Simulation summary

DFT-r2SCAN gives elpasolite Cs2KAlF6 an energy separation between the two highest valence bands of 0.00 eV.
DFT-r2SCAN gives KPaN2 (potassium protactinium nitride) (R-3m, no. 166) an energy separation between the two highest valence bands of 0.10 eV.
DFT-r2SCAN predicts that Ca2Ti3O8 (calcium titanium oxide) (C2/m, no. 12) has an energy separation between the two highest valence bands of 0.11 eV.
r2SCAN+rVV10 predicts that C14H12ClN5 (P-1) has an energy separation between the two highest valence bands of 0.01 eV.
DFT-r2SCAN predicts that ZrSnF6 (zirconium tin fluoride) (Fm-3m, no. 225) has an energy separation between the two highest valence bands of 2.90 eV.
DFT-r2SCAN predicts that Y2WO6 (yttrium oxytungstate) (P42/mnm, no. 136) has an energy separation between the two highest valence bands of 0.18 eV.
r2SCAN+rVV10 predicts that TlAgB2Br8 (R-3, no. 148) has an energy separation between the two highest valence bands of 0.01 eV.
r2SCAN+rVV10 gives CsInThCl6 (cesium indium thorium chloride) (P-31c, no. 163) an energy separation between the two highest valence bands of 0.00 eV.